Compound; Symmetry; Case; Functional; Result
NbWS₂Se₂; P-6m2, hexagonal; Vac_W⁰, 24-atom cell; r²SCAN; density of states N(E) averaged over approximately EF ± 0.4 eV 0.681 states/eV per atom
Mn₂P; P-62m, hexagonal; Se_P (site 1 of 2), 16.7% Se; GGA-PBEsol; "density of states N(E) averaged over approximately EF ± 0.4 eV 0.886 states/eV per atom; spin polarization near the Fermi level 19.09 %; total spin moment ms of the cell 22.07 Bohr magnetons; largest single-site spin moment (m_max) 2.754 Bohr magnetons"
Mo; Im-3m, cubic; -; LDA; density of states N(E) averaged over approximately EF ± 0.4 eV 0.661 states/eV per atom
HfTaTe₄; P-3m1, trigonal; -; PBE+D3(BJ); density of states N(E) averaged over approximately EF ± 0.4 eV 0.453 states/eV per atom
Cu₂As; P4/nmm, tetragonal; P_As, 12.5% P; revPBE; density of states N(E) averaged over approximately EF ± 0.4 eV 0.295 states/eV per atom
TaWMoN₃; P3m1, trigonal; -; GGA-PBEsol; density of states N(E) averaged over approximately EF ± 0.4 eV 0.484 states/eV per atom
WTiS₂Te₂; P-6m2, hexagonal; -; PBE+D3(BJ); "density of states N(E) averaged over approximately EF ± 0.4 eV 0.624 states/eV per atom; spin polarization near the Fermi level 10.15 %; largest single-site spin moment (m_max) 0.194 Bohr magnetons"
NaCu₂; Fd-3m, cubic; La_Na, 1 in 8; PBEsol+SOC; density of states N(E) averaged over approximately EF ± 0.4 eV 0.350 states/eV per atom
Zr₆CN₅; P2/m, monoclinic; -; GGA-PBEsol; density of states N(E) averaged over approximately EF ± 0.4 eV 0.280 states/eV per atom
TaN; P6₃/mmc, hexagonal; -; GGA-PBE; density of states N(E) averaged over approximately EF ± 0.4 eV 0.158 states/eV per atom
TiTaCN; R3m, rhombohedral; -; rev-vdW-DF2; density of states N(E) averaged over approximately EF ± 0.4 eV 0.330 states/eV per atom
Si₃CGe₂; Cm, monoclinic; As_C (site 2 of 2), 1 in 6; GFN1-xTB (tight binding); density of states N(E) averaged over approximately EF ± 0.4 eV 0.156 states/eV per atom